First-principles data

Within r2SCAN+rVV10, for the best-conducting or the mean polarisation, barium indium oxide (Ba2InO) in #63 (remark: above a zero of ε1 at 2.85 eV that is too damped to count) is found to have a lowest plasmon excitation energy (polarization-averaged or polarized along the best-conducting direction) of 9.00 eV.

yttrium platinum germanide (YPtGe) in #62 was studied in r2SCAN, for the best-conducting or the mean polarisation (remark: above a zero of ε1 at 1.71 eV that is too damped to count), where its lowest plasmon excitation energy (polarization-averaged or polarized along the best-conducting direction) equals 15.94 eV.

intermetallic NaCd2 in #191 (wavelength: 633, thickness: 10) was studied in PBEsol, for the best-conducting or the mean polarisation, where its lowest plasmon excitation energy (polarization-averaged or polarized along the best-conducting direction) equals 7.62 eV.

Within r2SCAN+rVV10, for the best-conducting or the mean polarisation, Ho5TeS4 in R-3m (remark: above a zero of ε1 at 2.79 eV that is too damped to count) is found to have a lowest plasmon excitation energy (polarization-averaged or polarized along the best-conducting direction) of 18.27 eV.

Within r2SCAN, for the best-conducting or the mean polarisation, nickel zinc antimonide (Ni5Zn2Sb) in #65 (remark: above a zero of ε1 at 2.70 eV that is too damped to count) is found to have a lowest plasmon excitation energy (polarization-averaged or polarized along the best-conducting direction) of 16.70 eV.

Within r2SCAN, for the best-conducting or the mean polarisation, SrPd5 in P6/mmm (remark: above a zero of ε1 at 0.96 eV that is too damped to count) is found to have a lowest plasmon excitation energy (polarization-averaged or polarized along the best-conducting direction) of 7.68 eV.

Within r2SCAN, for the best-conducting or the mean polarisation, Zr2SiSb3 in #115 (remark: above a zero of ε1 at 0.82 eV that is too damped to count) is found to have a lowest plasmon excitation energy (polarization-averaged or polarized along the best-conducting direction) of 17.11 eV.

zirconium tantalum nitride (Zr3TaN2) in #63 was studied in r2SCAN, for the best-conducting or the mean polarisation (remark: above a zero of ε1 at 1.64 eV that is too damped to count), where its lowest plasmon excitation energy (polarization-averaged or polarized along the best-conducting direction) equals 17.86 eV.

Within r2SCAN, for the best-conducting or the mean polarisation, lithium titanium oxide (Li2Ti3O6) in #70 is found to have a lowest plasmon excitation energy (polarization-averaged or polarized along the best-conducting direction) of 1.80 eV.

sodium rhodium arsenide (NaRh6As4) in #187 was studied in r2SCAN, for the best-conducting or the mean polarisation (remark: above a zero of ε1 at 0.44 eV that is too damped to count), where its lowest plasmon excitation energy (polarization-averaged or polarized along the best-conducting direction) equals 19.84 eV.

Within r2SCAN+rVV10, for the best-conducting or the mean polarisation, Au2TeSe2 in #12 is found to have a lowest plasmon excitation energy (polarization-averaged or polarized along the best-conducting direction) of 13.99 eV.

Within r2SCAN, for the best-conducting or the mean polarisation, Hf2S (dihafnium sulfide) in #194 (remark: above a zero of ε1 at 0.55 eV that is too damped to count) is found to have a lowest plasmon excitation energy (polarization-averaged or polarized along the best-conducting direction) of 19.60 eV.

Sc5GeTe4 in #12 was studied in r2SCAN+rVV10, for the best-conducting or the mean polarisation (remark: above a zero of ε1 at 1.23 eV that is too damped to count), where its lowest plasmon excitation energy (polarization-averaged or polarized along the best-conducting direction) equals 16.65 eV.

orthorhombic VCaO3 in #62 was studied in r2SCAN, for the best-conducting or the mean polarisation, where its lowest plasmon excitation energy (polarization-averaged or polarized along the best-conducting direction) equals 1.28 eV.

Within r2SCAN, for the best-conducting or the mean polarisation, titanium tin nitride (Ti3SnN) in #63 (remark: above a zero of ε1 at 2.05 eV that is too damped to count) is found to have a lowest plasmon excitation energy (polarization-averaged or polarized along the best-conducting direction) of 15.79 eV.

TiOBr (titanium oxybromide) in #59 was studied in r2SCAN, for the best-conducting or the mean polarisation, where its lowest plasmon excitation energy (polarization-averaged or polarized along the best-conducting direction) equals 2.26 eV.

Within r2SCAN, for the best-conducting or the mean polarisation, Zr5Os in C2/m (remark: above a zero of ε1 at 1.51 eV that is too damped to count) is found to have a lowest plasmon excitation energy (polarization-averaged or polarized along the best-conducting direction) of 17.13 eV.

TaS2 (tantalum disulfide) in #187 was studied in r2SCAN+rVV10, for the best-conducting or the mean polarisation, where its lowest plasmon excitation energy (polarization-averaged or polarized along the best-conducting direction) equals 0.85 eV.

intermetallic Fe4CoAl in #123 was studied in r2SCAN, for the best-conducting or the mean polarisation (remark: above a zero of ε1 at 6.15 eV that is too damped to count), where its lowest plasmon excitation energy (polarization-averaged or polarized along the best-conducting direction) equals 16.89 eV.

Within r2SCAN, for the best-conducting or the mean polarisation, Ta3AlC in Cmcm (remark: above a zero of ε1 at 0.80 eV that is too damped to count) is found to have a lowest plasmon excitation energy (polarization-averaged or polarized along the best-conducting direction) of 21.23 eV.

intermetallic Zr5Sn4 in #193 was studied in r2SCAN, for the best-conducting or the mean polarisation (remark: above a zero of ε1 at 1.38 eV that is too damped to count), where its lowest plasmon excitation energy (polarization-averaged or polarized along the best-conducting direction) equals 16.23 eV.

gallium germanide (Ga3Ge) in #225 was studied in r2SCAN, for the best-conducting or the mean polarisation, where its lowest plasmon excitation energy (polarization-averaged or polarized along the best-conducting direction) equals 14.68 eV.

Within r2SCAN, for the best-conducting or the mean polarisation, nickel germanide (Ni5Ge3) in #15 (remark: above a zero of ε1 at 2.52 eV that is too damped to count) is found to have a lowest plasmon excitation energy (polarization-averaged or polarized along the best-conducting direction) of 18.17 eV.

Within r2SCAN, for the best-conducting or the mean polarisation, hafnium titanium antimonide (HfTiSb) in #139 (remark: above a zero of ε1 at 0.91 eV that is too damped to count) is found to have a lowest plasmon excitation energy (polarization-averaged or polarized along the best-conducting direction) of 17.46 eV.

Within r2SCAN, for the best-conducting or the mean polarisation, niobium telluride (Nb2Te) in #12 (remark: above a zero of ε1 at 0.41 eV that is too damped to count) is found to have a lowest plasmon excitation energy (polarization-averaged or polarized along the best-conducting direction) of 19.58 eV.

Within r2SCAN, for the best-conducting or the mean polarisation, intermetallic KBaGa in #63 (remark: above a zero of ε1 at 2.29 eV that is too damped to count) is found to have a lowest plasmon excitation energy (polarization-averaged or polarized along the best-conducting direction) of 7.61 eV.

Within PBEsol, for the best-conducting or the mean polarisation, indium niobium nitride (InNb3N4) in #221 (wavelength: 800, thickness: 10) (remark: above a zero of ε1 at 2.87 eV that is too damped to count) is found to have a lowest plasmon excitation energy (polarization-averaged or polarized along the best-conducting direction) of 13.80 eV.

Within r2SCAN, for the best-conducting or the mean polarisation, intermetallic Pr2Ga in #62 (remark: above a zero of ε1 at 0.67 eV that is too damped to count) is found to have a lowest plasmon excitation energy (polarization-averaged or polarized along the best-conducting direction) of 12.48 eV.

LiSr3In in Cmcm was studied in r2SCAN+rVV10, for the best-conducting or the mean polarisation (remark: above a zero of ε1 at 0.85 eV that is too damped to count), where its lowest plasmon excitation energy (polarization-averaged or polarized along the best-conducting direction) equals 9.17 eV.

AlB2-type tantalum diboride was studied in r2SCAN, for the best-conducting or the mean polarisation (remark: above a zero of ε1 at 3.72 eV that is too damped to count), where its lowest plasmon excitation energy (polarization-averaged or polarized along the best-conducting direction) equals 23.82 eV.

palladium sulfide (Pd3S) in #63 was studied in r2SCAN, for the best-conducting or the mean polarisation (remark: above a zero of ε1 at 1.07 eV that is too damped to count), where its lowest plasmon excitation energy (polarization-averaged or polarized along the best-conducting direction) equals 17.19 eV.

Within r2SCAN, for the best-conducting or the mean polarisation, NaBa2O in Cmme is found to have a lowest plasmon excitation energy (polarization-averaged or polarized along the best-conducting direction) of 3.08 eV.